When the complex formed by a Sr substitutional on Hf and a Nb substitutional on Hf in baddeleyite-type HfO$_{2}$ (charge -1, atom: O with 1 Nb at 1.87 Å, 1 Hf at 2.11 Å and 1 Sr at 2.47 Å, 1.9 Å from the defect) is calculated with PBEsol ΔSCF on r²SCAN geometries (remark: such values missed their lab check), the core-level O 1s binding-energy shift (relative to the same site in the perfect crystal) is -0.08 eV and the core-level O 1s binding-energy shift (relative to the mean over O's sites in the perfect crystal) is -0.32 eV.
We ran r²SCAN ΔSCF on an O atom (neighbours Ga at 1.89 Å (which has 4 O), Zn at 1.97 Å (3 O), Zn at 2.06 Å (4 O), Zn at 2.28 Å (5 O); 2.22 Å from the defect) at an O vacancy (charge +2; the missing O was bonded to 4 Zn; nearest metals Zn at 2.1 Å, Zn at 2.4 Å, Zn at 2.6 Å, Zn at 3.0 Å and Ga at 3.2 Å) in amorphous Ga-Zn-O with Ga:Zn = 1:5 (remark: not checked against measurements; a learned potential made the glass; includes a lasting rearrangement of the glass; without the cell's charged background, about 0.2 eV higher per unit of positive charge) and found that its core-level O 1s binding-energy shift (relative to its element's mean in the defect-free film) is 0.77 eV.
We ran r²SCAN ΔSCF on r²SCAN+rVV10 geometries on an O atom (in C8H24N4O3Ta; bonded to H and O) of the adsorbed product of the step O-Ta(NMe2)4* + O3 → O-Ta(NMe2)3(NMeCH2-OOOH)* (earlier: Ta(NMe2)5 binds at O-H and loses NMe2 as HNMe2) on (101) surface of α-cristobalite SiO$_{2}$ with a single-silanol density of 4.9 nm⁻² (coverage 0.61 per nm²) (remark: not checked against measurements; the product may have lower forms; less sure, as electrons probably drifted into a level that the hole pulls down) and found that its core-level O 1s binding-energy shift (relative to O bonded to O in gaseous O3) is -2.36 eV and its final-state (screening) part of the O 1s shift (relative to O bonded to O in gaseous O3) is -1.59 eV.
We ran HSE06 ΔSCF on r²SCAN+rVV10 geometries on an O atom (in C3H5O2; bonded to C, and to Zr of the surface; one of 2 alike) of reacted EtCOOH (split into C3H5O2 (on Zr) and H (on O)) on bare monoclinic ZrO2(-111) (coverage 0.75 per nm²) (remark: not checked against measurements; other products may be lower) and found that its core-level O 1s binding-energy shift (relative to O bonded to C in gaseous EtCOOH) is -1.15 eV.
When an O atom (neighbours In at 2.17 Å (which has 5 O), In at 2.27 Å (5 O), In at 2.28 Å (6 O), In at 2.39 Å (5 O); 2.44 Å from the defect) at interstitial H (charge -1; as H on metal; nearest metals In at 1.8 Å, In at 2.1 Å, In at 2.8 Å, In at 2.9 Å and In at 3.5 Å) in amorphous In-Ga oxide (In:Ga = 3:1) is calculated with LAK ΔSCF on r²SCAN geometries (remark: not checked against measurements; a learned potential made the glass; usually not the lowest form at this charge; without the cell's charged background, about 0.2 eV higher per unit of positive charge), the core-level O 1s binding-energy shift (relative to its element's mean in the defect-free film) is -0.36 eV.
We ran r²SCAN ΔSCF on HSE06 geometries on an O atom (bonded to 4 Al at 1.81 to 2.11 Å; 3.9 Å into the amorphous Al2O3 from the interface) in a stack of amorphous Al$_{2}$O$_{3}$ with an amorphous HfO$_{2}$ overlayer (remark: atoms' shifts narrowly missed their lab check; one small model of the interface) and found that its core-level O 1s binding-energy shift (relative to the mean line inside the amorphous Al2O3) is 0.59 eV.
When an O atom (bonded to 2 Si at 1.60 to 1.62 Å with an angle of 153°; 3.3 Å from the defect's centre; 3.0 Å into the amorphous SiO2 from the interface at the Ga face (0001) of GaN) at a Ga dangling bond (backed by three N) with added F (charge 0; at the interface at the Ga face (0001) of GaN) in a stack of SiO2 on the polar faces of GaN is calculated with r²SCAN ΔSCF on HSE06 geometries (remark: atoms' shifts narrowly missed their lab check; one small model of the interface), the core-level O 1s binding-energy shift (relative to the same atom without the defect) is -0.21 eV.
We ran r²SCAN ΔSCF on an O atom (of a hydroxyl; neighbours Ga at 1.91 Å (which has 4 O), Ga at 1.98 Å (4 O); H at 0.988 Å; 0.99 Å from the defect) at interstitial H (charge -1; as a hydroxyl; nearest metals Ga at 2.5 Å, Ga at 2.5 Å, Ga at 2.7 Å, Ga at 2.9 Å and Zn at 2.9 Å) in amorphous In-Ga-Zn oxide (In:Ga:Zn = 1:4:1) (remark: a learned potential made the glass; metals trap two of the electrons, and in HSE06 such forms are almost never as stable as charge +1; includes a lasting rearrangement of the glass; without the cell's charged background, about 0.2 eV higher per unit of positive charge) and found that its core-level O 1s binding-energy shift (relative to its element's mean in the defect-free film) is 1.12 eV.